RhCu2Ag [P2/m] | revTPSS (remark: doubtful: it includes the strain energy of another functional's geometry) | ΔE_mix vs. Cmmm RhCu3 and Cmmm RhAg3: 80.57 meV per atom